wurtz-kesterite copper zinc silicon sulfide | r2SCAN meta-GGA | rms displacement along one axis at 298 K (Cu): 0.116 Å | rms displacement along one axis at 298 K (Zn): 0.102 Å | rms displacement along one axis at 298 K (Si): 0.081 Å | rms displacement along one axis at 298 K (S): 0.087 Å
strontium orthostannate [#138], Sr 3d5/2 core electrons | HSE06 hybrid DFT | binding energy from the valence band top: 129.52 eV
RbSeF5 [Pnma] | r2SCAN meta-GGA | highest phonon frequency: 662 cm-1 | highest longitudinal phonon frequency at gamma: 662 cm-1 | mean phonon frequency: 248 cm-1 | Debye temperature of the mean phonon frequency: 476 K | widest phonon gap: 66 cm-1 | zero point energy: 46.2 meV/atom
O3-sodium chromite [#166] | r2SCAN+U | nearest neighbours (Cr–O): 2.02 Å | nearest neighbours (Na–O): 2.34 Å